scalar-relativistic MP2 run on pair of neutral Ge and Ru atoms in vacuum, lowest state found, referenced to the free atoms (remark: not checked against measurements; far from CCSD(T), as second order isn't enough) finished: interaction energy (1.5 Å apart) = 10.06 eV, interaction energy (1.6 Å apart) = 4.040 eV
r2SCAN meta-GGA run on interstitial O in amorphous In-Zn oxide (In:Zn = 1:3), at a site where it rests at charge 0 as a peroxide ion, with O bonded to Zn at 1.95 Å, In at 2.21 Å, and O bonded to Zn at 1.95 Å, Zn at 2.06 Å, Fermi level at the conduction band minimum, against ½O2 (remark: a learned potential made the glass; not checked against measurements, and a related check on crystals missed; one site in one model) finished: formation energy (charge 0) = 0.40 eV